Calculated properties

DFT-r2SCAN run on Cd3Zn4Se7 in R3m, #160 finished: volume = 25.3 Å³ per atom
DFT-PBEsol run on SiS2 (silicon disulfide) in C2221, #20 finished: lowest optical phonon at the zone centre (negative if imaginary) = -45.87 cm⁻¹, mean electronic relative permittivity = 5.488, long-wavelength refractive index (mean over directions) = 2.343
PET-MAD-S 1.6 (machine-learned potential) run on Cs2SrSn2Se3S in Cm, #8 finished: transverse speed of sound in a polycrystal = 1.457 km/s, elastic Debye temperature = 148.4 K
optPBE-vdW run on Sc2In2S in R-3m, #166 finished: density of states within about 0.2 eV of the Fermi level = 0.689 states/eV per atom